DFT results

LiRaLaS3 in No. 62
functional: r2SCAN+rVV10
formation energy: -2.23 eV/atom

SrMgAuZn2 in No. 44
functional: r2SCAN
Re(ε) at 633 nm: -18
imaginary part of the dielectric function at 633 nm: 9.4